Simulation summary

| compound | space group | system | functional | remark | change in the rigid work of separation per Hf atom (from the pure crystal's) [eV] | peak traction (in rigid separation, estimated at r2SCAN's peak opening) [GPa] | relative change in the peak traction (from the pure crystal's, estimated at r2SCAN's peak opening) [%] |
|---|---|---|---|---|---|---|---|
| CoSi₂ (cobalt disilicide) | Fm3̄m, No. 225 | cleavage fracture on a (111) plane decorated with Hf_Co substitutional defects, CaF2-type structure, Hf areal density 2.05 nm⁻² or 1 per 4 in-plane primitive cells, neutral supercell, cut between layers spaced 1.53 Å, Si outermost on both faces | PBEsol on rescaled r²SCAN geometries | not checked against measurements | -0.70 | 27.7 | -4.8 |